First-principles data

AlPt (space group R-3m) | PET-OMat-S (machine-learned potential) | volume 15.2 Å³/atom